gas-phase formation of WH3(O)Cl and SiH3Cl from WH2(O)Cl2 and SiH4 via ligand exchange by ωB97X-D3(BJ) → W-H distance (new bond in the first product) 1.69 Å, W-H Mayer bond order (new bond in the first product) 0.95, Hirshfeld charge on the W in the first product 0.56 e, Si-Cl distance (new bond in the second product) 2.05 Å, Si-Cl Mayer bond order (new bond in the second product) 1.13, Hirshfeld charge on the Si in the second product 0.34 e